Simulation summary

Compound, Space group, System, Functional, Remark, Result
hexagonal La2O3, #164, "Y substituting for La neighboring N substituting for O, charge -1, on the O site with 6 La at 2.73 Å, atom: O with 1 Y at 2.35 Å and 3 La at 2.35 Å, 2.3 Å from the defect", r²SCAN ΔSCF, such values missed their lab check, "O 1s core-level shift relative to the same site in the perfect crystal -0.11 eV; ΔEB(O 1s) relative to the perfect-crystal O site average 0.02 eV; initial-state term of ΔEB(O 1s) (defective minus perfect crystal, same site) -0.17 eV; ΔEB(O 1s) due to final-state effects (vs. the same site in the pristine host) 0.06 eV"
amorphous In2O3, -, "O atom (bonded to 4 In at 2.13 to 2.27 Å), defect-free, quenched sample 5", HSE06 on r²SCAN geometries, such values missed their lab check; a learned potential made the glass, oxygen-17 quadrupolar coupling C_Q 1.74 MHz
an antiparallel bilayer of SnS2 sliding from AbC AcB to AbC BaC stacking, -, "at -2% biaxial strain, sites lettered from the bottom, anions in capitals", rev-vdW-DF2, not checked against measurements, maximum interfacial shear stress between the sliding layers 361 MPa
TaAl3, I4/mmm, "(110) surface, D022 structure, 16.3 Å slab, with a stepped cut in a cell of 5.42 × 8.50 Å, for the Al atom 1.03 Å below the outermost atom", r²SCAN, -, Bader charge 0.32 e; minimum Al-Ta distance 2.728 Å
NF3 on GaN(0001) with the top Ga atoms 75% OH- and 25% H2O-covered, -, "non-dissociative adsorption, θ = 0.95 nm⁻²", HSE06-D3//r²SCAN+rVV10, "not checked against measurements; the slab has an unscreened polarization field; the surface is metastable, as it has a lower form; at best metastable, as a reacted form is lower in r2SCAN+rVV10", adsorption energy (negative if bound) -0.16 eV
single nickel adatom on a bare GaAs(110) surface, -, -, r²SCAN+rVV10, "this method missed its lab check on barriers; the adatom is metastable, as it's lower once it enters or rearranges the surface; it may sink or react before it hops", lowest hopping diffusion barrier 0.609 eV
amorphous phase of In-Ga-Zn-O with 2:2:1 cation stoichiometry, -, "O atom (neighbours Ga at 1.85 Å (which has 4 O), Ga at 1.96 Å (5 O), In at 2.09 Å (6 O)), non-defective cell, melt-quench realization 6, spectrum broadened by 1 eV, photon energies calibrated using the experimental ZnO peak", r²SCAN with half a core hole, such values missed their lab check; a learned potential made the glass, X-ray absorption onset E_onset at the O K edge (0.25 Mb criterion) 532.43 eV; O K-edge XAS centroid (528–548 eV) 539.16 eV; 1st peak energy in O K-XANES (of 4 peaks) 534.5 eV; position of the 2nd of 4 oxygen K-edge absorption peaks 538.4 eV; photon energy at the 3rd of 4 O K-edge absorption maxima 540.9 eV; energy position of peak 4 of 4 in the O K-edge X-ray absorption near-edge structure 544.1 eV
"hydroxylated α-cristobalite SiO2(101) (single silanols, 4.9 OH/nm²)", -, "band of the bend of OH bonded to Ga (2 modes per cell) at the reacting site before the step Ga-O-H* + HfCl4 → Ga-O-HfCl3* + HCl (earlier: GaMe3 binds at O-H and loses Me as CH4, then H2O replaces the grafted group's Me with OH, releasing CH4 (twice)), 1.6 nm² surface cell", rev-vdW-DF2, such values missed their lab check in r2SCAN+rVV10, intensity-weighted mean harmonic frequency 880 1/cm
"the aqueous conversion of [Mo(C2H5O7P2)(OH)(H2O)3]⁻ (octahedral, quartet, ligand bound by 2 phosphoryl O, protonated at alcohol O and phosphoryl O) to [Mo(C2H4O7P2)(H2O)3]⁻ (octahedral, quartet, ligand bound by 1 alcohol O and 2 phosphoryl O, protonated at phosphoryl O)", -, "balanced by liquid water; ligand, in any protonation state: 1-hydroxyethane-1,1-diphosphonate", PBE0-D3(BJ)/SMD//B3LYP-D4 with no outer waters, not checked against measurements, standard free energy change ΔG° at 25 °C 6.9 kJ mol⁻¹
amorphous SiBCN with 8% H (modelled as Si28B24N54C8H10), -, "reaction Si-C + CH3OH → Si-OCH3 + H-C of one molecule with one Si-C bond, at one 1.82 Å bond picked for a low transition state, with the attacked Si bonded to 3 N and 1 C, and the leaving C to 1 B and 2 Si at angles of 106° and 133° to the bond", PBE0-D3(BJ) on r²SCAN+rVV10 geometries, "barely checked against measurements; the glass is a bond-switching model; other bonds change too; this glass's gap and easiest reactions may be those of defects; probably about 0.2 eV too low, to judge by coupled cluster on molecules; the attacked bond doesn't fully break; counted from a lower form of the glass", relative TS energy ΔETS (w.r.t. the gas-phase reactant and guest-free glass) 0.07 eV
alpha-Al2O3, R-3c, "N on O's site next to interstitial Cu, charge -1, spin 1/2, about C1 symmetry, nucleus: O with 4 Al at 1.81 to 2.08 Å and 1 Cu at 2.29 Å, 2.08 Å from the atom with the most spin", HSE, this charge is never the stable one, "¹⁷O hyperfine coupling (Axx + Ayy + Azz)/3 -149 MHz; axial component of the ¹⁷O hyperfine tensor, (A∥ − A_iso)/2 -13.4 MHz; CQ(¹⁷O) 2.47 MHz; quadrupole asymmetry parameter 0.62; spin density integrated over the atom's Voronoi cell 0.094 electrons; Ns↑ − Ns↓ in the atom's PAW sphere 0.016 electrons"
zinc-blende ZnS, F-43m, "Al on Zn's site next to a vacancy of Zn, charge -1, Cs symmetry, local vibrational mode: the 4th highest of 5 found about its light atoms, mostly of atoms other than the defect's Al, in a phonon gap", r²SCAN, "the defect has a further local mode, which wasn't calculated", squared amplitude of the normalised mass-weighted eigenvector on one S atom at a distance of 2.21 Å from the defect Al 0.35; fraction of the mode's kinetic energy on a nearby Zn atom (larger contribution of 2 such atoms) 0.12; fraction of the mode's kinetic energy on a nearby Zn atom (smaller contribution of 2 such atoms) 0.12; fractional contribution to the mode's kinetic energy from the larger contributor of 2 sulfur atoms 2.29 Å from the defect's aluminum 0.10; mode kinetic energy fraction on S at 2.29 Å from the defect Al atom (lower value of 2 such neighbors) 0.10; proportion of the vibrational mode's kinetic energy localised on the aluminum of the defect 0.04
gas-phase dissociative electron attachment e⁻ + Mg(NH2)(NHtBu) → Mg(NHtBu) + NH2⁻, -, -, ωB97M-V//ωB97X-D3(BJ), not checked against measurements, thermochemical reaction threshold ΔE(0 K) 3.03 eV
non-polar Pbcn phase of HfO2 with 6.25% of the cations replaced by Nd and 1.56% of the O sites vacant for charge compensation, -, "epitaxial constraint: polar phase (001), biaxial strain -2%, orientation of lowest energy for this phase, 1 SQS, Hf30Nd2O63", r²SCAN+rVV10, not checked against measurements, energy relative to the polar orthorhombic Pca2_1 film 48.3 meV per formula unit
ferroelectric orthorhombic (Pca2_1) Hf0.5Zr0.5O2(111) sandwiched between short-circuited Ir(111) electrodes, -, "6 cation planes thick, ordered alloy, fcc Ir strained to fit the film, abrupt single-domain model, polarization counted from cubic fluorite, polarized from bottom to top, with one O vacancy just under cation plane 6 from the bottom (by its place in the cubic fluorite), on a site that is fourfold in the bulk, one per 45 Å², neutral cell", PBEsol on r²SCAN+rVV10 geometries, not checked against measurements, "uncorrected energy cost of creating a vacancy, taking O2 at 0 K as the reference state 4.85 eV"
amorphous phase of In-Ga-Zn-O with 1:3:2 cation stoichiometry, -, "O atom (bonded to 1 In, 1 Ga and 2 Zn; 2.63 Å from the defect) at interstitial H (charge -1; as H on metal; nearest metals Ga at 1.8 Å, In at 2.1 Å, Ga at 2.5 Å, Zn at 2.6 Å and Ga at 2.6 Å)", LAK on r²SCAN geometries, such values missed their lab check; a learned potential made the glass; usually not the lowest form at this charge, oxygen-17 quadrupolar coupling C_Q 1.76 MHz
wurtzite AlN, -, "Si substituting for Al neighboring Li substituting for Al, charge -1, atom: Si with 4 N at 1.70 to 1.80 Å, part of the defect", HSE06 ΔSCF on r²SCAN geometries, such values missed their lab check; the frozen core may make Si's shifts 10 to 20% too large, Si 2p core-level shift with respect to Si_Al in the +1 charge state -1.22 eV
sigma-5 (310)[001] symmetric tilt grain boundary in fcc Rh with In impurity, -, solute coverage of one atom per 0.91 nm², r²SCAN, only its sign was checked against measurements, "effect of solute on work of separation, per solute atom, Rice-Wang (positive = cohesion-enhancing, negative = embrittling), ground-state solute site on either fracture surface -1.03 eV; change in work of separation per area, solute in the most favourable surface site on either side of the fracture -0.18 J m⁻²"
zincblende InP, -, "Ru substituting for In, lowest-energy configuration for each charge state", r²SCAN, -, "diagonal component of the isotropic elastic dipole tensor, P11 = P22 = P33 (charge state +1, EF at VBM, positive for lattice expansion) -6.8 eV"
amorphous phase of In-Ga-Zn-O with 2:1:2 cation stoichiometry, -, "O atom (bonded to 3 In and 1 Zn; 3.00 Å from the defect) at interstitial H (charge -1; as H on metal; nearest metals Ga at 1.6 Å, Ga at 1.9 Å, Zn at 3.1 Å, In at 3.1 Å and Ga at 3.4 Å)", r²SCAN, "not checked against measurements; a learned potential made the glass; usually not the lowest form at this charge; includes a lasting rearrangement of the glass; without the cell's charged background, about 0.2 eV higher per unit of positive charge; with the core hole its sign may differ", "O 1s binding energy shift without final-state effects, relative to the O average in the defect-free film -0.12 eV; O 1s binding energy shift in the initial-state approximation, relative to the same atom without the defect 0.02 eV"
4H-SiC, -, "native C interstitial neighboring As substituting for Si, 4H polytype, charge 0, Cs symmetry, local vibrational mode: the highest of 2, mainly a stretch of C-C", RPBE at r²SCAN's lattice, -, harm. freq. 1414 1/cm
zincblende CdS, #216, Bi substituting for Cd, r²SCAN with HSE06 band edges + a polaron self-interaction correction, "spin-orbit coupling matters here, and is left out", donor level (0/+1) above Ev 2.04 eV; donor level (0/+1) below Ec 0.07 eV
amorphous phase of In-Ga-Zn-O with 2:1:3 cation stoichiometry, -, "Zn atom (with a share of the trapped electrons; neighbours O at 1.92, 2.02 and 2.05 Å; nearest metal In at 2.55 Å; 6.4 Å from the defect) at an O vacancy holding one H (charge -1; as H on metal; the missing O was bonded to 3 In and 1 Zn; nearest metals In at 2.0 Å, Zn at 2.4 Å, In at 2.4 Å, In at 2.5 Å and Zn at 2.9 Å)", r²SCAN, "such values missed their lab check; a learned potential made the glass; metals trap two of the electrons, and in HSE06 such forms are almost never as stable as charge +1; includes a lasting rearrangement of the glass; the sign means little, as η is near 1", ⁶⁷Zn quadrupolar coupling constant C_Q 20.2 MHz; η (EFG) 0.98
amorphous In-Ga-Zn oxide (In:Ga:Zn = 3:2:1), -, "O atom (bonded to 2 In and 1 Ga; 3.03 Å from the defect) at interstitial H (charge -1; as a hydroxyl; nearest metals Ga at 2.3 Å, In at 2.5 Å, Ga at 2.5 Å, In at 2.6 Å and In at 2.9 Å)", LAK on r²SCAN geometries, "such values missed their lab check; a learned potential made the glass; metals trap two of the electrons, and in HSE06 such forms are almost never as stable as charge +1; includes a lasting rearrangement of the glass", oxygen-17 quadrupolar coupling C_Q 4.96 MHz